{"compound": "Sr2P", "space_group": "Fd-3m, No. 227", "system": "(001) slab, 6.2 Å film", "method": "HSE06", "near-Fermi-level density of states (DOS, window half-width ≈ 0.2 eV) [states/eV per atom]": 0.757}